Computed values

Crystal	Space group	System	Theory	Remark	Result
purple plague (AuAl2)	Fm-3m, #225	interstitial S atom (S_i), most stable site, S takes a site of Au and pushes that atom out, S next to 4 Al, host Au displaced off the lattice sites, S taken from H2S with release of H2	PBEsol on rescaled r2SCAN geometries	not checked against measurements; the lowest interstitial has a host atom off its site, which may take a high barrier to reach; in the undisturbed crystal it would dissolve less, bind to vacancies more strongly and perhaps move faster	solution energy without ZPE correction 1.83 eV; solution energy with zero-point vibrational energy (ZPVE) evaluated at the r2SCAN level 1.73 eV
trimolybdenum silicide (Mo3Si)	Pm-3n, #223	Ni replacing Mo (Ni_Mo), rich limits set by the pure elements or spontaneous vacancies, ignoring other compounds	DFT (r2SCAN)	not checked against measurements	Ni impurity formation energy in the Mo-rich limit, referenced to bulk Ni 1.34 eV; Ni impurity formation energy in the Si-rich limit, referenced to bulk Ni 0.90 eV
Si_i in amorphous Cu50Zr50	-	relaxed from the largest voids, mean over sites	RPBE on r2SCAN geometries	not checked against measurements; a learned potential made the glass	formation energy in the Si-rich limit (bulk Si reference) -1.09 eV; solution energy at the saddle point of the lowest-barrier hop, relative to bulk Si -0.26 eV
molybdenum mononitride (MoN)	Pnma, #62	interstitial Ge atom (Ge_i)	PBEsol on r2SCAN geometries	not checked against measurements; the perfect host can distort, which makes this less sure; it pushes an atom of N off its site	Ge defect formation energy (reference: elemental bulk Ge) 6.88 eV
amorphous SiO2 with one OH group to six Si, containing one interstitial Ir atom	-	charge 0, mean over cells' lowest sites	r2SCAN+rVV10 on r2SCAN geometries	not checked against measurements; the glass is a bond-switching model	formation energy in the Ir-rich limit (bulk Ir reference) 4.08 eV; dissolution energy with respect to a free Ir atom -3.50 eV
AlCTa2	P6_3/mmc, #194	Cl bound to the Ta vacancy, Cl next to 3 Al and 1 Ta, including the vacancy's formation, Cl taken from Cl2 gas, removed Ta referred to the pure element	RPBE on rescaled r2SCAN geometries	not checked against measurements	solution energy without ZPE correction 4.00 eV; solution energy with zero-point vibrational energy (ZPVE) evaluated at the r2SCAN level 4.03 eV
ZrSi2	Cmcm	Au on Si's site, the lowest of the inequivalent sites	RPBE on r2SCAN geometries	not checked against measurements	defect formation energy of dissolved Au, chemical potentials fixed by bulk Au and bulk Si -0.11 eV
interstitial Be in a-SiN:H with 20 at.% H	-	charge 0, mean over cells' lowest sites	DD-PBE0 on r2SCAN geometries	not checked against measurements; the glass is a bond-switching model; the glass settled further in some cells; the guest binds to a flaw of the glass in some cells	dissolution energy with respect to a free Be atom -4.97 eV